First-principles data

HfTa6Mo2 (C2/m), (100) face, 9.8 Å slab by GGA-PBEsol -> surface energy per unit area 3.3 J/m2
CoNiCuAl2 (P3m1), (11-20) surface, 7.8 Å film by PET-OMat-S (machine-learned potential) -> surface energy per unit area 1.5 J/m2
Ti4WRu3 (P4/mmm), (110) face, 10.8 Å slab by PET-MAD-S 1.6 (machine-learned potential) -> surface energy per unit area 2.8 J/m2
Co3Ni (R-3m), (11-20) face, 4.9 Å slab by HSE03 (remark: doubtful: it includes the strain energy of another functional's geometry) -> surface energy per unit area 2.0 J/m2
SrRu2O6 (P-31m), (10-11) surface, 13.5 Å film by HSE06 hybrid DFT (remark: doubtful: it includes the strain energy of another functional's geometry) -> surface energy per unit area 0.2 J/m2
Ni2PtF8 (C2/m), (001) surface, 12.5 Å film by r2SCAN+rVV10 (remark: not the ground state) -> surface energy per unit area 0.4 J/m2
MgZrN2 (I41/amd), (110) face, 14.1 Å slab by GGA-PBEsol -> surface energy per unit area 2.7 J/m2
Sc3RuAl3Sn2 (P-62m), (10-10) face, 18.0 Å slab by r2SCAN meta-GGA -> surface energy per unit area 1.2 J/m2
ilmenite NiTiO3, (11-20) face, 5.0 Å slab by r2SCAN+rVV10 (remark: not the ground state; doubtful: it includes the strain energy of another functional's geometry) -> surface energy per unit area 1.7 J/m2
PdNi2P (Cmcm), (001) face, 9.7 Å slab by MACE-MPA-0 (machine-learned potential) -> surface energy per unit area 1.8 J/m2
NbRhPtCu (I-4m2), (100) face, 5.9 Å slab by HSE06 hybrid DFT (remark: doubtful: it includes the strain energy of another functional's geometry) -> surface energy per unit area 2.7 J/m2
BeTlCl3 (C2/m), (110) face, 20.4 Å slab by vdW-DF2 (remark: doubtful: it includes the strain energy of another functional's geometry) -> surface energy per unit area 0.2 J/m2
WPd4Au (Pmmm), (110) face, 4.5 Å slab by MS-PBEl (remark: doubtful: it includes the strain energy of another functional's geometry) -> surface energy per unit area 1.5 J/m2
Ba3Au2Ge4 (C2/m), (001) surface, 9.0 Å film by GGA-PBEsol -> surface energy per unit area 0.7 J/m2
ordered Ca2NCl0.5I0.5 (R-3m), (11-20) face, 3.7 Å slab by DFT-LDA (remark: doubtful: it includes the strain energy of another functional's geometry) -> surface energy per unit area 0.8 J/m2
TiMo8 (I4/mmm), (110) face, 13.3 Å slab by LDA (VWN) (remark: doubtful: it includes the strain energy of another functional's geometry) -> surface energy per unit area 3.2 J/m2
Sr2Pt2Pd2P3 (I-4m2), (100) face, 6.3 Å slab by GGA-PBEsol -> surface energy per unit area 1.3 J/m2
GdOs2 (P63/mmc), (10-10) surface, 13.7 Å film by r2SCAN meta-GGA -> surface energy per unit area 2.1 J/m2
ZnVO3 (P-1), (001) face, 10.0 Å slab by MS1 (remark: doubtful: it includes the strain energy of another functional's geometry) -> surface energy per unit area 0.5 J/m2
Ag4Zn2Ga5 (C2/m), (001) face, 12.6 Å slab by GGA-PBEsol -> surface energy per unit area 1.0 J/m2
RbZnP (P63/mmc), (11-20) face, 6.1 Å slab by HSE06 hybrid DFT -> surface energy per unit area 0.5 J/m2
VCo3Ni4 (I4/mmm), (100) face, 8.6 Å slab by BEEF-vdW (remark: doubtful: it includes the strain energy of another functional's geometry) -> surface energy per unit area 2.5 J/m2
ordered Cd0.8Hg0.2Te (Cm), (010) face, 9.2 Å slab by r2SCAN meta-GGA -> surface energy per unit area 0.2 J/m2
NaGeP (P63mc), (11-20) face, 9.0 Å slab by DFT-LDA (remark: doubtful: it includes the strain energy of another functional's geometry) -> surface energy per unit area 0.8 J/m2
Cu3In2 (P-3m1), (0001) face, 5.4 Å slab by vdW-DF3-opt1 (remark: doubtful: it includes the strain energy of another functional's geometry) -> surface energy per unit area 0.9 J/m2
Ni2AgSi (P4/mmm), (110) face, 9.7 Å slab by r2SCAN meta-GGA -> surface energy per unit area 1.4 J/m2
Co3Pt5 (P4/mmm), (110) face, 9.5 Å slab by r2SCAN meta-GGA (remark: doubtful: it includes the strain energy of another functional's geometry) -> surface energy per unit area 2.2 J/m2
Rb2NaMnH6 (P-3m1), (11-20) face, 5.9 Å slab by GGA-PBEsol -> surface energy per unit area 0.2 J/m2
Pb3Sn2SeTe4 (I4/mmm), (110) face, 9.5 Å slab by optB88-vdW -> surface energy per unit area 0.4 J/m2
Sn2Si7C (R3m), (11-20) face, 7.7 Å slab by HSE06 hybrid DFT (remark: doubtful: it includes the strain energy of another functional's geometry) -> surface energy per unit area 1.3 J/m2
Mn2Co3Si (Cmmm), (010) face, 6.0 Å slab by PET-OMat-S (machine-learned potential) -> surface energy per unit area 2.1 J/m2
Nb5Pt4Cu (P4/mmm), (110) surface, 7.9 Å film by GGA-PBEsol -> surface energy per unit area 2.6 J/m2